With DFT (r2SCAN), we obtain for the (0001) surface of BaIr2In9 (space group P6/mmm) (ending in 6 In over BaIr2In3) a vacuum work function of 4.33 eV. With DFT (r2SCAN), we obtain for the (110) surface of In4Ir2Y5 (space group #55) (top layer half a layer of In, then In) a vacuum work function of 3.80 eV. Calculations on the (100) surface of vasilite (Pd16S7) (top layer 2 Pd, then 2 Pd and 2 S) with DFT (r2SCAN) yield a vacuum work function of 4.63 eV. With DFT (r2SCAN), we obtain for the (001) surface of CoLaGe3 (space group #107) (top layer Ge, then La) a vacuum work function of 4.47 eV. Calculations on the (130) surface of Ga3LaSr (space group #63) (top layer Ga, then Ga and Sr) with DFT (r2SCAN) yield a vacuum work function of 3.18 eV. Calculations on the (100) surface of YRh4B4 (space group P42/nmc) (ending in B over half a plane of Rh and YRh2B2) with DFT (r2SCAN) yield a vacuum work function of 4.17 eV. With DFT (r2SCAN), we obtain for the (10-10) surface of ScMgAu2Zn2 (space group P-3m1) (ending in ScMg over AuZn) a vacuum work function of 3.32 eV. Calculations on the (001) surface of D022 Pd3Ta (space group #139) (top layer TaPd, then 2 Pd) with DFT (r2SCAN) yield a vacuum work function of 4.90 eV. Calculations on the (001) surface of Ga6NiCe (space group #123) (top layer half a layer of Ce, then Ga) with DFT (r2SCAN) yield a vacuum work function of 3.38 eV. Calculations on the (10-11) surface of Sn4Ti6Gd (space group #166) (top layer TiSn, then Sn) with DFT (r2SCAN) yield a vacuum work function of 4.19 eV. With DFT (r2SCAN), we obtain for the (001) surface of Zn3Ni2Ca4 (space group #12) (top layer Ca, then Zn) a vacuum work function of 2.93 eV. With r2SCAN+rVV10, we obtain for the (01-111) surface of Y4N3 (space group R-3m) (ending in Y over N) a vacuum work function of 2.57 eV. Calculations on the (111) surface of NpBe13 (space group Fm-3c) (ending in 3 Be over Np) with DFT (r2SCAN) yield a vacuum work function of 3.98 eV. Calculations on the (100) surface of Fe2Al3Si (space group Fd-3m) (ending in 4 Al over Al) with DFT (r2SCAN) yield a vacuum work function of 4.11 eV. Calculations on the (0001) surface of Ir2FeBa3O9 (space group #194) (top layer 3 O, then Ba) with DFT (r2SCAN) yield a vacuum work function of 3.95 eV. Calculations on the (101) surface of SnNi2Ho6 (space group #71) (top layer half a layer of Sn, then HoNi) with DFT (r2SCAN) yield a vacuum work function of 3.59 eV. Calculations on the (010) surface of Ho3Co2Ge3 (space group Cmcm) (ending in 2 Ho over 2 Ge) with DFT (r2SCAN) yield a vacuum work function of 2.95 eV. Calculations on the (101) surface of V5SiB2 (space group #140) (top layer half a layer of V, then V and B) with DFT (r2SCAN) yield a vacuum work function of 3.71 eV. Calculations on the (110) surface of Ti4O3N (space group Pm-3m) (ending in half a plane of Ti2O2 over Ti2ON) with DFT (r2SCAN) yield a vacuum work function of 2.57 eV. With DFT (r2SCAN), we obtain for the (110) surface of CrFe2Si (space group #225) (top layer CrFe2Si, then CrFe2Si) a vacuum work function of 4.87 eV. Calculations on the (001) surface of Ti2VAl3 (space group Cmmm) (ending in 3 Al over Ti2V) with DFT (r2SCAN) yield a vacuum work function of 4.11 eV. Calculations on the (100) surface of L21 GaMnRu2 (top layer MnGa, then 2 Ru) with DFT (r2SCAN) yield a vacuum work function of 3.40 eV. Calculations on the (010) surface of Y7Au2Te2 (space group Imm2) (ending in YTe2 over Y) with DFT (r2SCAN) yield a vacuum work function of 3.69 eV. Calculations on the (10-11) surface of Ni3La (space group #166) (top layer Ni, then La) with DFT (r2SCAN) yield a vacuum work function of 3.14 eV.